According to PBE, Mg$_4$O$_8$SiTi (F$\bar{4}$3m) has an atomic volume of 10.4 Å3/atom.

At the r2SCAN+D3(BJ) level, K$_2$Te (potassium telluride) (Fm$\bar{3}$m) (under an applied pressure of 4 GPa) shows a calculated min. direct gap of 3.268 eV.

According to PET-OMat-S (machine-learned potential), alumotantite (aluminium tantalate) (uniaxial strain ε = +2% along [010]) has a strain-induced change in total energy of 3.807 meV per atom and a uniaxial normal stress (compression negative) of 5.902 GPa.

According to rev-vdW-DF2, ZrPtS4 (P2/m) (-3% biaxial strain in the (100) plane, other dimensions held) (remark: doubtful) has an effective mass of electrons of 0.63 m_e.